rev-vdW-DF2 run on α-cristobalite SiO2(101) slab bearing 4.9 single silanols (≡Si-OH) per square nanometer of surface, band of the symmetric C-H stretch of CH3 bonded to Al (4 modes per cell) at the reacting site after the step O-SiMe3* + Al2Me6 → O-Al2Me5* + SiMe4 (earlier: SiMe3(NMe2) binds at O-H and loses NMe2 as HNMe2), 1.6 nm² cell (remark: the product may have lower forms) finished: ⟨d⟩ of the stretching bonds = 1.105 Å